Relaxed structures from a DFT study of the reaction O-AlEt2* + H2O → O-AlEt(OH)* + C2H6 (co-reactant's ligand exchange; following O-H* + AlEt3 → O-AlEt2* + C2H6; the grafted Al is bonded to one O and one OH of the surface) on hydroxylated hexagonal La2O3(0001), with 10.0 OH per nm²

They can include metastable forms and reference structures, such as a clean host or a free molecule. Learned potentials proposed many of the starting structures, and made any amorphous part.

A slab (AlC2H17La36O61), relaxed in r2SCAN+rVV10 with the first 45 atoms held:
117
Lattice="11.7859 0 0 -5.893 10.2069 0 0 0 30" pbc="T T F"
O 1.963 1.134 6
O 5.892 1.134 6
O 9.82 1.134 6
O -0.001 4.536 6
O 3.927 4.536 6
O 7.856 4.536 6
O -1.966 7.938 6
O 1.963 7.938 6
O 5.892 7.938 6
La -0.001 2.267 6.603
La 3.928 2.267 6.603
La 7.856 2.267 6.603
La -1.965 5.67 6.603
La 1.963 5.67 6.603
La 5.892 5.67 6.603
La -3.93 9.072 6.603
La -0.001 9.072 6.603
La 3.928 9.072 6.603
O 3.926 0 8.106
O 7.855 0 8.106
O 11.784 0 8.106
O 1.962 3.402 8.106
O 5.891 3.402 8.106
O 9.82 3.402 8.106
O -0.002 6.805 8.106
O 3.926 6.805 8.106
O 7.855 6.805 8.106
La 1.96 1.131 9.585
La 5.888 1.131 9.585
La 9.817 1.131 9.585
La -0.005 4.533 9.585
La 3.924 4.533 9.585
La 7.853 4.533 9.585
La -1.969 7.936 9.585
La 1.96 7.936 9.585
La 5.888 7.936 9.585
O -0.004 2.265 10.241
O 3.924 2.265 10.241
O 7.853 2.265 10.241
O -1.968 5.668 10.241
O 1.96 5.668 10.241
O 5.889 5.668 10.241
O -3.933 9.07 10.241
O -0.004 9.07 10.241
O 3.924 9.07 10.241
O 5.89 1.04 12.007
O 1.894 1.164 12.048
O 9.886 1.172 12.042
O 5.886 7.949 11.961
O 3.997 4.561 12.093
O 7.783 4.581 12.092
O -1.94 7.889 12.132
O 1.922 7.893 12.149
O -0.002 4.562 12.234
La 3.923 2.208 12.673
La 7.861 2.227 12.68
La 2.057 5.622 12.732
La -0.015 9.068 12.663
La 3.977 9.104 12.739
La -0.003 2.253 12.79
La -2.056 5.624 12.758
La 5.886 5.8 12.753
La -3.984 9.087 12.764
O 5.881 2.746 14.229
O 2.558 3.185 14.326
O 9.247 3.255 14.291
O -4.085 7.248 14.345
O 4.051 7.215 14.285
O 5.886 9.911 14.254
O 3.648 0.17 14.441
O 8.118 0.213 14.408
H 5.892 3.637 14.673
O 0.003 8.688 15.017
O 1.711 5.783 15.098
O -1.71 5.872 15.137
O 5.879 5.161 15.225
O 0.001 2.399 15.323
La 5.929 0.777 15.748
La 2.011 1.354 15.755
La 9.788 1.357 15.753
La 3.709 4.601 15.843
La 8.082 4.658 15.848
La 2.086 7.942 15.809
La 5.839 7.86 15.788
La -2.049 8.02 15.948
La -0.019 4.651 16.194
O 4.245 2.294 16.737
O 7.551 2.329 16.725
O 4.055 9.326 16.782
O -4.167 9.448 16.917
O 3.856 6.529 17.235
O 7.866 6.676 17.274
O 0.066 6.884 17.258
O 1.852 3.521 17.375
O -1.928 3.787 17.373
H 7.786 2.153 17.645
O -1.075 9.68 17.589
H 4.171 2.285 17.696
O 1.612 9.596 17.745
H -4.163 9.001 17.769
H 9.623 3.185 18.086
H 0.031 7.283 18.131
H 0.721 9.541 18.137
H -1.737 10.116 18.132
H 7.919 6.535 18.224
H 3.826 6.818 18.151
H 2.024 3.546 18.32
Al 3.303 9.669 18.329
O 9.517 1.209 18.562
H 5.692 7.732 19.038
H 10.204 1.425 19.196
C 5.381 8.331 19.902
C 3.864 8.594 19.892
H 5.95 9.266 19.852
H 3.327 7.638 19.972
H 5.722 7.797 20.795
H 3.59 9.128 20.811

A slab (AlC2H17La36O61), relaxed in r2SCAN+rVV10 with the first 45 atoms held:
117
Lattice="11.7859 0 0 -5.893 10.2069 0 0 0 30" pbc="T T F"
O 1.963 1.134 6
O 5.891 1.134 6
O 9.82 1.134 6
O -0.001 4.536 6
O 3.927 4.536 6
O 7.856 4.536 6
O -1.966 7.938 6
O 1.963 7.938 6
O 5.891 7.938 6
La -0.001 2.267 6.603
La 3.928 2.267 6.603
La 7.856 2.267 6.603
La -1.965 5.67 6.603
La 1.963 5.67 6.603
La 5.892 5.67 6.603
La -3.93 9.072 6.603
La -0.001 9.072 6.603
La 3.928 9.072 6.603
O 3.926 0 8.106
O 7.855 0 8.106
O 11.784 0 8.106
O 1.962 3.402 8.106
O 5.891 3.402 8.106
O 9.82 3.402 8.106
O -0.002 6.805 8.106
O 3.926 6.805 8.106
O 7.855 6.805 8.106
La 1.96 1.131 9.585
La 5.888 1.131 9.585
La 9.817 1.131 9.585
La -0.005 4.533 9.585
La 3.924 4.533 9.585
La 7.853 4.533 9.585
La -1.969 7.936 9.585
La 1.96 7.936 9.585
La 5.888 7.936 9.585
O -0.004 2.265 10.241
O 3.924 2.265 10.241
O 7.853 2.265 10.241
O -1.968 5.668 10.241
O 1.96 5.668 10.241
O 5.889 5.668 10.241
O -3.933 9.07 10.241
O -0.004 9.07 10.241
O 3.924 9.07 10.241
O 5.902 1.075 12.017
O 9.885 1.124 12.018
O 5.898 7.915 11.972
O 1.882 1.218 12.063
O 4.005 4.576 12.056
O 7.826 4.56 12.147
O -1.956 7.929 12.088
O 1.886 7.866 12.144
O -0.02 4.544 12.283
La -0.025 9.094 12.639
La 3.937 2.243 12.705
La 7.899 2.194 12.698
La 5.892 5.757 12.743
La 3.944 9.048 12.725
La -3.985 9.14 12.724
La -0.051 2.231 12.831
La 2.056 5.609 12.757
La -2.051 5.686 12.756
O 6.012 2.824 14.233
O 5.699 9.828 14.227
O 3.999 7.076 14.317
O -3.994 7.312 14.255
O 8.153 0.073 14.408
O 3.641 0.349 14.366
O 9.351 3.018 14.386
O 2.735 3.347 14.446
H 5.853 3.672 14.721
O -0.148 8.673 14.944
O -1.804 5.709 15.138
O 1.589 5.835 15.099
O 5.904 5.224 15.315
O 0.155 2.275 15.367
La 5.95 7.845 15.655
La 5.87 0.786 15.766
La 9.908 1.127 15.79
La 1.927 8.049 15.757
La 2.26 1.457 15.93
La 8.078 4.431 15.877
La 3.668 4.837 15.903
La -2.124 7.924 15.936
La -0.047 4.569 16.155
O -4.363 9.459 16.737
O 7.653 2.149 16.759
O 4.451 2.607 16.755
O 4.092 9.038 16.848
O 7.944 6.536 17.16
O -0.188 6.825 17.267
O -1.785 9.989 17.338
O -1.813 3.431 17.396
O 1.912 3.719 17.447
O 1.017 9.609 17.458
H -3.892 9.401 17.578
H 7.734 1.934 17.693
H 4.412 2.422 17.699
O 3.011 6.771 17.765
H 0.021 7.446 17.975
H -1.063 9.841 17.965
H 7.823 6.599 18.11
H 9.78 3.34 18.332
H 5.677 5.533 18.262
H 2.295 6.354 18.256
H 1.571 9.689 18.25
H 2.084 3.61 18.386
Al 3.921 8.246 18.401
H 6.464 7.897 18.853
C 5.609 5.941 19.278
C 5.541 7.477 19.273
O 2.938 9.241 19.452
H 4.715 5.506 19.732
H 6.471 5.542 19.827
H 5.542 7.831 20.313
H 2.976 9.166 20.403
